First-principles data

amorphous indium gallium oxide with an atomic In:Ga ratio of 1:5, Ga atom (with a share of the trapped electrons; neighbours O at 1.97, 2.00, 2.08 and 2.10 Å; nearest metal Ga at 2.52 Å; 1.55 Å from the defect) at an O vacancy with one H 2.2 Å away (charge -1; as H on metal; the missing O was bonded to 3 Ga; the metals nearest to the vacant site are Ga at 1.5 Å, Ga at 1.6 Å, Ga at 2.2 Å, In at 3.2 Å and Ga at 3.4 Å); r2SCAN meta-GGA (remark: such values missed their lab check; a learned potential made the glass; metals trap two of the electrons, and in HSE06 such forms are almost never as stable as charge +1); quadrupole interaction constant C_Q of the ⁷¹Ga nucleus: -12.6 MHz; electric field gradient asymmetry parameter: 0.61
CH<sub>3</sub>CH<sub>2</sub>I* dissociation to CH<sub>2</sub>CH<sub>2</sub>I* + H* on CO/Mo(110) with 10.7 CO species/nm², 1.12 nm² cell; r2SCAN+rVV10//rev-vdW-DF2 (remark: the same calculation in rev-vdW-DF2 missed its lab check on clean surfaces' barriers; the barrier may be too high, as the path starts above the reactants' lowest state; further bonds break past the saddle); activation energy from the adsorbed reactant: 1.25 eV; reverse reaction barrier with respect to separately adsorbed products: 0.61 eV; transition-state energy referenced to the vapor-phase reactant: 0.60 eV
(0001)-oriented wurtzite-phase ZnO, surface-hydroxylated to 5.6 bridging OH groups/nm², surface Zn atom (bonded to 3 O, and to N of the adsorbate; 1.2 Å below the adsorbate-free surface's top heavy atom) beside intact adsorbed NH3, coverage 0.92 per nm²; r2SCAN ΔSCF on r2SCAN+rVV10 geometries (remark: the slab has an unscreened polarization field; the slab's own field lowers the top's lines by roughly 0.2 eV against the substrate's; a bond of the surface opens); Zn 2p3/2 chemical shift referenced to the substrate's own Zn 2p3/2 line: 0.43 eV; initial-state contribution to the Zn 2p3/2 core-level shift relative to the substrate peak: 0.28 eV
reactant complex of the gas-phase ligand exchange Mo(CH2CHCH2)Cp(CO)2 + AlI3 → MoCpI(CO)2 + Al(CH2CHCH2)I2, singlet; PW6B95-D3(BJ)//ωB97X-D3(BJ) (remark: not checked against measurements); H<sub>rel</sub> (298 K, separated reactants as zero): -88.6 kJ mol⁻¹
cleavage of the Si-N bond in Si(NH<sub>2</sub>)<sub>3</sub>-N(SiH<sub>3</sub>)<sub>2</sub> (Si3N4 cluster model) by aqueous HF in the presence of H<sub>3</sub>PO<sub>4</sub>, 3 further explicit waters, etchant at 1 mol/L, its parts already together, a second alternative to the lowest path found, associative path; r2SCAN-D4/SMD//B3LYP-D4 (remark: this method missed its lab check; rough, as a constrained structure stands in for a saddle; ωB97M-V's Si-N barriers are far below those from measured etch rates); ΔG‡(25 °C, largest rise from reactants or any earlier minimum): 113.5 kJ mol⁻¹
gas-phase dissociation MoO2(NH2)(iPr-amd)⁻ → MoO2(iPr-amd) + NH2⁻, iPr-amd: N,N'-diisopropylacetamidinato; ωB97M-V//ωB97X-D3(BJ) (remark: not checked against measurements); D(0 K): 3.10 eV
ferroelectric orthorhombic hafnium oxide, N-for-O substitution neighboring a Sc-for-Hf substitution (NO–ScHf), charge +1, spin 1/2, on the O site with 3 Hf at a mean 2.10 Å, about C1 symmetry, nucleus: O with 3 Hf at 2.04 to 2.13 Å, 2.56 Å from the atom with the most spin; HSE06 hybrid DFT (remark: the electron may be partly the host's own); p-orbital spin population in the atom's PAW sphere: 0.025 electrons
Bi_2/1T-SnS<sub>2</sub> (monolayer), unreacted with the surface; HSE06+D3(BJ)//r2SCAN+rVV10 (remark: the same calculation in r2SCAN+rVV10 missed its lab check); energy of the heaped or upright form relative to the flat-lying form: 0.20 eV
H-terminated Si(100)-(2×1) with one H per dimer atom, reaction Si-H* + PCl3 → Si-PCl2* + HCl (ligand exchange on a hydrogen-ended surface), 1.18 nm² cell; transition-state theory on rev-vdW-DF2//r2SCAN+rVV10 (remark: not checked against measurements; a lower path may exist); log_10 k(300 °C) for barrier crossing by the adsorbed reactant (k in s⁻¹): -1.0; log_10 k(400 °C) for barrier crossing by the adsorbed reactant (k in s⁻¹): 1.1
inward diffusion of F at the Si-terminated NiSi2(111) surface, the most weakly bound atom of an adsorbed layer of 5.9 F atoms/nm² (3 per cell), with the others left on the surface, from its most stable site up to 2.58 Å deep to that 2.58 to 5.16 Å deep; BEEF-vdW on rescaled rev-vdW-DF2 geometries (remark: not checked against measurements; a whole plane shifted sideways, so it may depend on the slab's size); E<sub>a</sub> (overall, without ZPE): 0.92 eV
reaction Co(iPr-dad)2* → Co(CH3CH(CH3)NCHCNCH(CH3)CH3)(iPr-dad)* + H* on Si-terminated CoSi2(111) precovered with 2.0 N(CH3)2 per nm², 1.49 nm² cell, iPr-dad: 1,4-diisopropyl-1,4-diazabutadiene; harmonic transition-state theory on rev-vdW-DF2 (remark: this method missed its lab check on clean surfaces' barriers; the barrier may be too high, as the path starts above the reactants' lowest state; any barrier to entering the layer is left out; may be too fast, as any rise to the separated fragments isn't counted); base-10 logarithm of the reaction probability per incident gas molecule at 300 °C, if not blocked by the layer: -4.6
amorphous phase of SrTiO<sub>3</sub>, reaction Sr-O + HCl → Sr-Cl + H-O of one molecule with one Sr-O bond, at one 2.48 Å bond picked as typical, with the attacked Sr bonded to 6 O, and the leaving O to 1 Ti and 3 Sr at angles of 99°, 110° and 149° to the bond; PBE0-D3(BJ) on r2SCAN+rVV10 geometries (remark: the same calculation in r2SCAN+rVV10 missed its lab check on reaction energies; a learned potential made the glass; other bonds change too; the search is unsure in glasses with a metal; the molecule falls apart with no barrier; the attacked bond doesn't fully break); reaction energy ΔE referenced to the isolated molecule and the bare glass, negative if favorable: -0.41 eV
amorphous phase of Al<sub>3</sub>O<sub>3</sub>N, reaction Al-N + H2 → Al-H + H-N of one molecule with one Al-N bond, at one 1.92 Å bond picked for a low transition state, with the attacked Al bonded to 1 O and 3 N, and the leaving N to 4 Al at angles of 101°, 106° and 133° to the bond; r2SCAN+rVV10 (remark: a learned potential made the glass); calculated zone-center band gap of the bare supercell before adding the molecule: 3.90 eV; calculated E<sub>g</sub> (supercell, Γ, pre-reaction complex): 4.01 eV; calculated supercell bandgap at the Γ point in the transition state: 3.83 eV; calculated HOMO–LUMO gap of the product cell at Γ: 4.11 eV
dissociation of adsorbed SiH<sub>2</sub>I<sub>2</sub> into SiH<sub>2</sub>I* and I* on Si-terminated MoSi<sub>2</sub>(112) (tetragonal phase) bearing 4.0 N(CH<sub>3</sub>)<sub>2</sub> per nm², 1.24 nm² cell; harmonic transition-state theory on optB88-vdW//rev-vdW-DF2 (remark: the same calculation in rev-vdW-DF2 missed its lab check on clean surfaces' barriers; the barrier may be too high, as the path starts above the reactants' lowest state; the surface itself rearranges; the layer rearranges into a higher form than its reference, and a lower one may exist; DFT didn't follow the whole path); log10(k<sub>1</sub>/s⁻¹), forward step, T = 200 °C: -1.7; log10(k<sub>1</sub>/s⁻¹), forward step, T = 300 °C: 0.8; log10(k<sub>1</sub>/s⁻¹), forward step, T = 400 °C: 2.6; log10 of the reverse rate constant in s⁻¹ at 300 °C, per site at unit coverages: -5.5; base-10 logarithm of the reaction probability per incident gas molecule at 300 °C, if not blocked by the layer: -11.4
β-gallium oxide in C2/m, #12, Fe-for-Ga substitution neighboring a Si-for-Ga substitution (FeGa–SiGa), charge +1, spin 5/2, on the Ga site with 4 O at a mean 1.84 Å and the Ga site with 6 O at a mean 2.00 Å, about Cs symmetry, nucleus: O with 1 Si at 1.65 Å and 1 Fe at 2.10 Å, 2.1 Å from the atom with the most spin; HSE06 hybrid DFT; p-orbital spin population in the atom's PAW sphere: 0.050 electrons
rhombohedral Bi2Te3 in R-3m, interstitial P; HSE06 hybrid DFT; nearest-neighbour distance d<sub>NN</sub> of P (neighbour: Te), charge +3: 2.51 Å; nearest-neighbour distance d<sub>NN</sub> of P (neighbour: Te), charge -1: 2.41 Å